Calculated properties

glassy InGaZnO$_{4}$, Zn atom (bonded to 4 O; 3.58 Å from the defect) at an O vacancy holding two H (charge +2; as one H on metal and a hydroxyl; the missing O was bonded to 2 Ga and 1 Zn; nearest metals Ga at 1.8 Å, Ga at 1.9 Å, Zn at 2.5 Å, Zn at 3.9 Å and Ga at 3.9 Å); LAK on r²SCAN geometries (remark: such values missed their lab check; a learned potential made the glass); ⁶⁷Zn C_Q -27.2 MHz